Calculated properties

[DFT-PBEsol] Sn3GeC4, sheet: average nearest-neighbor distance ⟨dNN⟩ = 1.958 angstrom, vertical distance between the top and bottom atoms = 0.000 angstrom, cell length a = 6.955 angstrom, mean bond length at the Ge site for 3-fold coordination = 1.902 angstrom, mean bond length at the Sn site for 3-fold coordination = 2.045 angstrom
[DFT-PBE] ordered Sc0.5In0.5N (010) surface in Cmmm, 4.6 Å film: average nearest-neighbor distance ⟨dNN⟩ = 2.205 angstrom, slab thickness d between the centres of the outermost atoms = 2.404 angstrom, minimum distance between any two atoms = 2.100 angstrom
[DFT-PBEsol] orthorhombic PdSi (010) surface, 6.9 Å film: average nearest-neighbor distance ⟨dNN⟩ = 2.378 angstrom, slab thickness d between the centres of the outermost atoms = 4.949 angstrom, minimum distance between any two atoms = 2.352 angstrom
[DFT-PBE] Ti3CN2 (10-10) surface in P-3m1, 10.5 Å film: average nearest-neighbor distance ⟨dNN⟩ = 2.020 angstrom, slab thickness d between the centres of the outermost atoms = 9.219 angstrom, minimum distance between any two atoms = 1.893 angstrom
[DFT-r2SCAN] ThRhSi3 in I4mm, (100) surface, 4.2 Å film: average nearest-neighbor distance ⟨dNN⟩ = 2.541 angstrom, slab thickness d between the centres of the outermost atoms = 2.341 angstrom, minimum distance between any two atoms = 2.365 angstrom
[PBE+D3(BJ)] W3MoTe7Se in Pm, 2D slab, 2 layers: average nearest-neighbor distance ⟨dNN⟩ = 2.712 angstrom, vertical distance between the top and bottom atoms = 24.11 angstrom, average layer-to-layer distance = 13.42 angstrom
[DFT-PBE] MoCoSi, (110)-oriented slab, about 8 Å thick (on the ordered crystal's own axes), with Pt for the outermost Co: average nearest-neighbor distance ⟨dNN⟩ = 2.395 angstrom, vertical distance between the top and bottom atoms = 6.212 angstrom, distance from a substituted site to the nearest host atom in the film = 2.392 angstrom
[DFT-PBEsol] ordered Hf0.5Zr0.5O2 (100) surface in Pmmn, 5.4 Å film: average nearest-neighbor distance ⟨dNN⟩ = 2.068 angstrom, slab thickness d between the centres of the outermost atoms = 3.784 angstrom, minimum distance between any two atoms = 2.023 angstrom
[PBE+D3(BJ)] CuInP2Se6 in P-31c, 2D slab, 1 layer: average nearest-neighbor distance ⟨dNN⟩ = 2.314 angstrom, vertical distance between the top and bottom atoms = 3.424 angstrom, cell length a = 6.358 angstrom
[DFT-PBEsol] NbN, (11-20)-oriented slab, about 9 Å thick, with Hf for the outermost Nb: average nearest-neighbor distance ⟨dNN⟩ = 2.152 angstrom, vertical distance between the top and bottom atoms = 7.304 angstrom, distance from a substituted site to the nearest host atom in the film = 2.064 angstrom
[DFT-PBEsol] ordered Sn0.5Si0.5O2 (100) surface in Pmn21, 8.9 Å film: average nearest-neighbor distance ⟨dNN⟩ = 1.813 angstrom, slab thickness d between the centres of the outermost atoms = 8.243 angstrom, minimum distance between any two atoms = 1.643 angstrom
[DFT-PBE] YCu, (110)-oriented slab, about 7 Å thick, with Zr for the outermost Y: average nearest-neighbor distance ⟨dNN⟩ = 2.828 angstrom, vertical distance between the top and bottom atoms = 4.525 angstrom, distance from a substituted site to the nearest host atom in the film = 2.801 angstrom
[DFT-PBEsol] BaTiNi2Sb2 (11-20) surface in R3m, 8.5 Å film: average nearest-neighbor distance ⟨dNN⟩ = 2.490 angstrom, slab thickness d between the centres of the outermost atoms = 7.005 angstrom, minimum distance between any two atoms = 2.220 angstrom
[DFT-PBEsol] Ni2Ge (11-20) surface in P63/mmc, 4.0 Å film: average nearest-neighbor distance ⟨dNN⟩ = 2.417 angstrom, slab thickness d between the centres of the outermost atoms = 2.229 angstrom, minimum distance between any two atoms = 2.390 angstrom
[DFT-r2SCAN] LiCoAs (001) surface in P4/nmm, 12.1 Å film: average nearest-neighbor distance ⟨dNN⟩ = 2.440 angstrom, slab thickness d between the centres of the outermost atoms = 9.950 angstrom, minimum distance between any two atoms = 2.317 angstrom
[DFT-PBEsol] ordered In0.5Ga0.5N (11-20) surface in P3m1, 10.1 Å film: average nearest-neighbor distance ⟨dNN⟩ = 1.959 angstrom, slab thickness d between the centres of the outermost atoms = 8.756 angstrom, minimum distance between any two atoms = 1.850 angstrom